Computed values

Calculations on a Ga dangling bond with two As and one O back-bond near the Al2O3/cation-terminated In0.5Ga0.5As(001) interface (distance into In0.5Ga0.5As from interface 1: 0.4 Å (upper cation-terminated (001) face of In0.5Ga0.5As, Al2O3 overlayer)) with HSE06 (remark: one site in one model) yield a net spin magnetic moment in charge state 0 of 1 μ_B, a shortest interatomic distance from the Ga atom to a bonded neighbour, O, charge state 0 of 1.915 Å, an intrinsic atomic orbital charge, Ga atom, q = 0 of 0.38 e and a largest atomic Hirshfeld spin population, on Ga, charge state 0 of 0.42 μ_B.